DFT results

[r2SCAN+rVV10, for the best-conducting or the mean polarisation] tetragonal Cu11CoIn4S16 [P-4m2, tetragonal] (remark: above a zero of ε1 at 1.67 eV that is too damped to count): Epl of the lowest plasmon mode (best-conducting or average polarization) = 17.92 eV
[rev-vdW-DF2] orthorhombic Si3As2Se8 [Pccm, orthorhombic]: crystal density = 4.13 g/cm3, decomposition energy (negative if stable) = 94 meV per atom, total DOS at the Fermi energy = 0.18 per eV per atom
[r²SCAN] wolframite-type ScNbO4: highest principal lattice thermal conductivity (LTC) at 300 K from an r2SCAN phonon BTE calculation = 10.46 W/(m K)
[r2SCAN+rVV10] α-SnSe, temperature: 300: lattice thermal conductivity along the c axis at 300 K (BTE, r2SCAN) = 1.77 W/(m K); vs experimental value: thermal conductivity 1.9 W/(m K) (single crystal, along c, 300 K, total)
[r2SCAN+rVV10] orthorhombic TcI3 [Pmmn, orthorhombic]: magnetization M = 0.00 μB/atom
[r²SCAN] rhombohedral GaV(BO3)2 [R-3, rhombohedral], temperature: 300 (remark: without scattering by spins): highest principal lattice thermal conductivity (LTC) at 300 K from an r2SCAN phonon BTE calculation = 18.79 W/(m K), lattice contribution to the thermal conductivity at 300 K (directional average, single isotope per element, r2SCAN + BTE) = 18.63 W/(m K), κ_lat along the a axis at 300 K from the phonon Boltzmann equation in r2SCAN = 18.79 W/(m K), b-axis lattice thermal conductivity at 300 K from the Boltzmann transport equation with r2SCAN = 18.79 W/(m K), lattice thermal conductivity along the c axis at 300 K (BTE, r2SCAN) = 17.36 W/(m K)
[r²SCAN] monoclinic Cd2Zn3InGa4As5S5 [Pm, monoclinic]: magnetization M = 0.00 μB/atom
[r²SCAN] cubic Ti2WOs [Fm-3m, cubic]: average volume per atom = 15.1 Å3/atom